Computed values

compound; symmetry; system; theory; remark; result
C15 YbFe2; Fd-3m, no. 227; Zn on the Fe site, 1 in 16; DFT (PBEsol); "doubtful; 4f moments left out"; "electronic DOS in a window of about ±0.4 eV centered on the Fermi energy 1.093 states/eV per atom; net spin magnetic moment per cell 24.16 Bohr magnetons"
TaNb3Mo; P-1; (100) surface, 10.3 Å film; HISS+SOC; -; WF 3.8 eV
Y4RuNi3; P4/mmm, no. 123; neutral vacant Ni site (site 1 of 2), 32-atom cell; r2SCAN meta-GGA; -; electronic DOS in a window of about ±0.4 eV centered on the Fermi energy 0.566 states/eV per atom
BeZn4S5; R3m, no. 160; (11-20)-oriented surface, 5.6 Å film; r2SCAN meta-GGA; -; E_vac − E_CBM 3.5 eV
LaScRhSi2; I-4m2, no. 119; (100)-oriented surface, 6.2 Å film; DFT-LDA; -; electronic DOS in a window of about ±0.2 eV centered on the Fermi energy 0.633 states/eV per atom
CsCl-type ZrCo; -; neutral Zr on the Co site, 32-atom cell; r2SCAN meta-GGA; not the ground state; "mean outward displacement of first-shell atoms from the defect site 0.082 Å; displacement d_max of the most displaced host atom 0.082 Å"
Ca2MgV2O8; R-3m, no. 166; -; MN12-SX; -; "energy at which optical absorption first reaches 10 per micrometre 5.671 eV; optical reflectance for 589 nm light 10.82 %; 589 nm refractive index 1.981; 589 nm extinction coefficient 0.000; 193 nm refractive index 2.124; 193 nm extinction coefficient 1.131"
ordered Cd0.5Hg0.5Te; P3m1, no. 156; Bi on the Te site (site 4 of 6), 1 in 24; SevenNet-0 (machine-learned potential); -; substitution energy E_sub 0.6 eV
BiAlO3; Pcca, no. 54; (001)-oriented surface, 14.7 Å film; DFT (PBEsol); -; E_surf 1.5 J/m^2
Co3Ag3Cu; R3m, no. 160; -; DFT (PBEsol); -; "lattice parameter along the a axis 2.667 Å; lattice parameter c 45.65 Å; density 9.989 g/cc; ⟨dNN⟩ 2.582 Å; minimum interatomic distance 2.369 Å"
TiMo; Pmmn; (001) surface, 8.9 Å film; PET-OMat-S (machine-learned potential); -; E_surf 1.8 J/m^2
Mn2Sn3O8; C2/m, no. 12; -; HSE06 hybrid DFT; -; minimum interatomic distance 2.026 Å
Sc2Fe3Si; P6_3/mmc, no. 194; (10-10)-oriented surface, 8.5 Å film; DFT (PBEsol); -; WF 3.6 eV
Sr2Cu4ZnSi3; C222, no. 21; Ge on the Si site (4-fold site), 1 in 9; HSE06 hybrid DFT; -; electronic DOS in a window of about ±0.4 eV centered on the Fermi energy 0.318 states/eV per atom
NiCu2Al; P4/mmm; -; r²SCAN+SOC; -; electronic DOS in a window of about ±0.4 eV centered on the Fermi energy 0.408 states/eV per atom
Mg4YAg; Pmma, no. 51; (001)-oriented surface, 22.9 Å film; r²SCAN+SOC; -; WF 3.4 eV
BaNiO3; P6_3mc, no. 186; vanadium on the Ni site, 1 in 6; HSE06 hybrid DFT; doubtful; calculated largest gap near EF 1.533 eV
ScNi4Au; F-43m, no. 216; -; SCAN+rVV10; -; volume per atom 13 Å3/atom
NaPSe3; P-1, no. 2; (100)-oriented surface, 11.8 Å film; r2SCAN meta-GGA; -; "⟨dNN⟩ 2.331 Å; geometric slab thickness excluding atomic radii 10.38 Å; minimum interatomic distance 2.119 Å"
PuOsB4; Cmmm, no. 65; Cu on the Os site, 1 in 4; PET-OMat-S (machine-learned potential); not the ground state; substitution energy E_sub 1.0 eV
PtTiNb2S8; P3m1, no. 156; neutral O interstitial defect, 36-atom cell, from the pure elements; DFT (PBEsol); doubtful: it includes the strain energy of another functional's geometry; defect formation energy -0.4 eV
MoReSe4; Pmmn, no. 59; -; HISS; -; electronic DOS in a window of about ±0.4 eV centered on the Fermi energy 0.317 states/eV per atom
La2ZnPtO6; R-3; -; r2SCAN meta-GGA; -; calculated E_gap 2.2 eV
HfGaAl; P4/nmm; (001) surface, 7.0 Å film; r²SCAN+D3(BJ)-ATM; -; calculated E_gap 0.0 eV
YI3; -; Hf on the Y site in a sheet, 1 in 8; DFT (PBEsol); -; "calculated largest gap near EF 2.438 eV; calculated ε(lowest unoccupied) − ε(highest occupied) 0.072 eV"
ReO3-type ScF3; -; Br on the F site, 1 in 24; r²SCAN+SOC; -; substitution energy E_sub 3.6 eV
TiNb5Ge2; Amm2, no. 38; -; PET-MAD-S 1.6 (machine-learned potential); -; formation energy from the elements -0.3 eV atom⁻¹
Ba2CuGe3; Fmmm; neutral Cu-on-Ge antisite (site 1 of 2), 24-atom cell, from the pure elements; rev-vdW-DF2; -; defect formation energy 1.3 eV
Hf2CrSi2; P4/mbm; -; DFT (PBEsol); doubtful: the cell is unstable against strain in DFT; "C11 181.5 GPa; C12 233.5 GPa; C13 121.5 GPa; C33 264.0 GPa; C44 151.2 GPa"
MgFe2P2O8; P1; -; PBEsol+SOC; -; "maximum site-projected spin moment 3.604 Bohr magnetons; maximum absolute site-resolved orbital moment m_orb 0.063 Bohr magnetons"
CrPt2Pd; P4/mmm, no. 123; -; HSE12s; -; "electronic DOS in a window of about ±0.4 eV centered on the Fermi energy 0.617 states/eV per atom; spin polarization near the Fermi level 50.42 %; maximum site-projected spin moment 3.685 Bohr magnetons"
ScVFe2; P4/mmm; (110) surface, 4.1 Å film; r2SCAN meta-GGA; doubtful; net magnetic moment μ 0.4 μB/atom